According to DFT-LDA, Mo3S4Se2 in P3m1 has a volume of 17.5 Å³ per atom. According to PBE+D3(BJ), GaInSSe in P-3m1 (+3.6% isotropic strain within the (0001) plane) has a lowest optical phonon at the zone centre (negative if imaginary) of 22.87 cm⁻¹. According to PET-OMat-S (machine-learned potential), Co3FeS8 in R-3 (+2% isotropic strain within the (0001) plane) has an energy relative to the unstrained cell of 8.895 meV/atom and a mean in-plane stress, positive in tension of 4.984 GPa. At the GGA-PBE level, ZrHf in Cmmm shows a density of states within about 0.2 eV of the Fermi level of 1.635 states/eV per atom. According to PBE+SOC, AlNb3C2 in P63/mmc has a density of states within about 0.4 eV of the Fermi level of 0.290 states/eV per atom. At the PBEsol+SOC level, B2AlP2N in P3m1 shows a density of states within about 0.2 eV of the Fermi level of 0.257 states/eV per atom. At the GGA-PBEsol level, a sheet of SnSSe (remark: doubtful) shows an electron affinity of 5.09 eV. At the HSE06@PBE level, SiP2O7 in P63/m shows a calculated band gap of 8.13 eV.